Simulation summary

[r²SCAN] monoclinic LiTa₄Os₅ (11-1) surface (C2/m, #12): specific surface energy = 3.01 J/m^2